When La2YScO6 (space group R3) is calculated with GGA-PBEsol, the ε_s is 21.5.